{"formula": "PuOs2", "sg": "Fd-3m", "xc": "r2SCAN", "EFG Vzz (Os) [×10²¹ V/m²]": -27.6, "Os-site field-gradient asymmetry parameter": 0.00, "absolute value of the nuclear quadrupole coupling constant of osmium [MHz]": 573, "highest Os NQR frequency [MHz]": 287}